Calculated properties

Crystal; Symmetry; Case; Theory; Remark; Result
clean (001) face of TiSi2 in the C54 structure; -; "Ga atom (in C2H6Ga; bonded to 2 C, and to 2 Si and 2 Ti of the surface) of reacted GaMe3 (split into C2H6Ga (on Si and Ti) and CH3 (on Si and Ti)), coverage = 0.64/nm2"; r²SCAN ΔSCF on r²SCAN+rVV10 geometries; "not checked against measurements; the thin slab distorts; the surface is metastable, as it has a lower form; other products may be lower"; "core-level Ga 2p3/2 binding-energy shift (relative to Ga bonded to 3 C in gaseous GaMe3, after adding the adsorbate-free surface's work function) -2.70 eV; initial-state part of the Ga 2p3/2 shift (relative to Ga bonded to 3 C in gaseous GaMe3, after adding the adsorbate-free surface's work function) 0.65 eV; final-state (screening) part of the Ga 2p3/2 shift (relative to Ga bonded to 3 C in gaseous GaMe3, after adding the adsorbate-free surface's work function) -3.35 eV"
gas-phase dissociation PH2(OtBu) → PH2 + OtBu; -; -; PBE0-D3(BJ)//ωB97X-D3(BJ); not checked against measurements; 0 K bond dissociation energy 3.18 eV
monoclinic HfO2; P21/c; S on O's site, on the O site with 3 Hf neighbours at a mean 2.08 Å, net spin 0 μB at charge +4 and 1 μB at charge +3, in a metastable form at charge +3; DFT-HSE06; "it has rearranged away from the named sites; the same atoms are lower as another defect; one charge is never the lowest (negative U); the host also self-traps holes; such barriers missed their lab check, and real ones can be far lower"; "classical barrier to hole trapping by the defect in charge state +3, from configuration-coordinate curves 0.06 eV; Marcus barrier for hole capture in charge state +3 0.00 eV"
amorphous InGaZnO4; -; "Ga atom (bonded to 4 O; 2.57 Å from the defect) at interstitial H (charge -1; as a hydroxyl; nearest metals Ga at 2.6 Å, Zn at 2.6 Å, Zn at 2.7 Å, In at 3.0 Å and Ga at 3.2 Å)"; HSE06 on r²SCAN geometries; "such values missed their lab check; a learned potential made the glass; it may ionize in a larger cell; metals trap two of the electrons, and in HSE06 such forms are almost never as stable as charge +1; includes a lasting rearrangement of the glass"; C_Q (e²qQ/h) of ⁷¹Ga -15.4 MHz
cleavage of the Si–O bond by aqueous HF2⁻ in the Si(OSiH3)(OH)2-OH cluster model of SiO2; -; 3 additional explicit water molecules, 1 M etchant, associative mechanism; LC-ωPBE-D3(BJ)/SMD//B3LYP-D4; "this method missed its lab check; the change with temperature is unreliable"; log10 of the per-bond transition state theory rate in s⁻¹ at 80 °C in 1 M etchant 3.4
hexagonal wurtzite Al0.67Sc0.33N with compensating cation and N vacancies at sublattice site fractions of 2.08% and 2.08% respectively; -; cell and ions relaxed to zero stress, one Al31Sc16N47 SQS cell, single ferroelectric domain; r²SCAN+rVV10; -; "elastic constant C11 289 GPa; elastic constant C12 145 GPa; elastic constant C13 125 GPa; elastic constant C33 181 GPa; elastic constant C44 96 GPa"
one Ba interstitial in carbon-doped oxide (SiCOH) with one in four bridges being CH2; -; E_F − E_VBM = E_g/2; HSE06 on r²SCAN geometries; "not checked against measurements; the glass is a bond-switching model"; most stable charge state 2 e
gaseous W(NH2); -; name: amidotungsten; ωB97X-D3(BJ); a ground state's spin is unsure; r(W-N) 1.881 angstrom